First-principles data

Al₃BN₄ in Cm
functional: PET-OMAD-S (machine-learned potential)
remark: doubtful: the cell and its end members may not have kept one structure
ΔE_mix vs. P63mc AlN and P63mc BN: 230.1 meV per atom